First-principles data

[DFT-r2SCAN] Al7Ru5Mo [P4/nmm, tetragonal]: volume per atom = 13.7 Å3/atom
[DFT-r2SCAN] VNiPt [Imm2], (110) surface, no spin: work function Φ = 5.06 eV
[HSE06+D3] Be2Cs3AsS2 [C2/m, monoclinic]: calculated energy band gap = 2.66 eV
[DFT-r2SCAN] AlPd2 [I4/mmm, tetragonal]: volume per atom = 14.3 Å3/atom
[DFT-r2SCAN] ordered Hf0.75Zr0.25Ni [Imm2, orthorhombic]: ρ_calc = 11.10 g cm⁻³, formation energy ΔEcp relative to the most competing phases = 1 meV/atom, cohesive energy of the solid = 5.91 eV per atom, total density of states (TDOS) at EF = 0.52 per eV per atom
[DFT-HSE06] Al2CaO4 [P21/m, monoclinic]: calculated energy band gap = 6.43 eV
[r²SCAN+U+rVV10] CoTeO3 [R-3, rhombohedral]: maximum local magnetic moment = 2.60 μ_B, magnetic polarization J = 0.00 T, energy gain of the FM state over the most stable alternative spin configuration = -6 meV per magnetic atom
[r²SCANh] InMg11Se4S8 [P1, triclinic]: heat of formation = -1.50 eV per atom
[DFT-r2SCAN] NaAgBeGeO4 [Pc], (010) surface: surface energy = 0.48 J/m2
[r²SCAN+rVV10] Sn4Ni20CsTe8 [Cmmm, orthorhombic] (remark: the magnetic order is undecided): maximum local magnetic moment = 0.14 μ_B, magnetic polarization J = 0.03 T, magnitude of the spin polarisation of the Fermi-level density of states = 6 %, energy gain of the FM state over the most stable alternative spin configuration = 0.0 meV per magnetic atom
[vdW-DF-cx] TaSiSb [P4/nmm, tetragonal]: volume per atom = 18.0 Å3/atom
[DFT-r2SCAN] Ir2BeO4 [Pnma, orthorhombic], (1 2 1)-oriented surface: surface energy = 1.78 J/m2
[r²SCAN+rVV10] Cs2Rb3Na2Ag8V5O20 [I222]: ρ_calc = 5.27 g cm⁻³, formation energy ΔEcp relative to the most competing phases = 27 meV/atom
[DFT-r2SCAN] SnIr2Sb4Te [Pnnm, orthorhombic]: bulk modulus K = 103 GPa
[r²SCAN+rVV10] Ta7Te4Se9 [R3, rhombohedral]: volume per atom = 22.8 Å3/atom
[the study of a defect in DD-RSH-CAM (with r²SCAN's lattice and size correction)] ordered Na1.5Li0.5O [P-1, triclinic], H interstitial: donor level below the CBM (DD-RSH-CAM) = 0.83 eV, EA − E_VBM of the defect (DD-RSH-CAM) = 4.90 eV, distance of the deepest charge transition level from the closer band edge, calculated with DD-RSH-CAM = 0.83 eV, DD-RSH-CAM defect formation energy of the +1 hydrogen interstitial at the valence band edge (relative to gaseous H2) = -3.64 eV
[r²SCAN+rVV10] TlHo3As4O16 [P-4m2, tetragonal]: ρ_calc = 6.78 g cm⁻³, formation energy ΔEcp relative to the most competing phases = 18 meV/atom
[DFT-r2SCAN] GaMn2O6 [P42/mnm, tetragonal]: magnetic moment = 0.00 Bohr magnetons per atom
[DFT-r2SCAN] Pb2TiGeO6 [Fm-3m]: volume per atom = 11.7 Å3/atom
[DFT-r2SCAN] rock-salt CaS [Fm-3m, cubic]: calculated direct band gap = 3.63 eV [experimental value: smallest direct gap = 5.34 eV (NaCl type, single crystal, 2 K, direct gap at X point)]
[DFT-HSE06] Ac2Te3O12 [C2/c, monoclinic]: magnetic moment = 0.00 Bohr magnetons per atom
[r²SCAN+rVV10] Ag3(BF4)Te [P213]: calculated direct band gap = 2.51 eV
[DFT-r2SCAN] Tl2Hf5B8 [R-3m, rhombohedral]: ρ_calc = 12.18 g cm⁻³, formation energy ΔEcp relative to the most competing phases = 35 meV/atom, cohesive energy of the solid = 6.52 eV per atom, total density of states (TDOS) at EF = 0.28 per eV per atom
[DFT-r2SCAN] Ga4Mg5Li2Te12 [I-4, tetragonal]: electronic contribution to the dielectric constant from r2SCAN = 6.28
[DFT-PBEsol] Rh2ZrMg [Fm-3m, cubic], (2 1 1)-oriented surface: surface energy = 2.17 J/m2
[r²SCAN+rVV10] AlGa11O18 [Cm, monoclinic]: heat of formation = -2.25 eV per atom
[DFT-r2SCAN] CsNa3LiCa2Lu9O18 [Cm]: ρ_calc = 6.88 g cm⁻³, formation energy ΔEcp relative to the most competing phases = 42 meV/atom, cohesive energy of the solid = 6.20 eV per atom
[DFT-r2SCAN] TbKS2 [R-3m, rhombohedral]: hydrogenic donor binding energy = 100.32 meV, orbit radius of a donor electron in the hydrogenic model = 6.7 Å, effective static dielectric constant seen by a point charge = 11.1
[DFT-r2SCAN] YHfPd6 [P63/mmc]: shear modulus G = 73 GPa, Young's modulus E = 191 GPa
[DFT-HSE06] AlF3 [Cmcm, orthorhombic]: calculated energy band gap = 10.26 eV [experimental value: AlF3 (R-3c): band gap = 11.0 eV (approximate value)]
[r²SCAN+U] Cu3CdO4 [Pm-3n]: volume per atom = 10.7 Å3/atom
[DFT-r2SCAN] ScSF [P42/mmc], (101) surface: surface energy = 0.73 J/m2